Simulation summary

Calculations on SrCaGe (space group Pnma, no. 62) with an independent-particle absorption spectrum (r²SCAN, shifted to HSE06's gap) yield a theoretical absorption onset offset E_onset − E_g of 0.05 eV, a Δn at 589 nm of 0.653 and a refractive index at 589 nm of 4.36.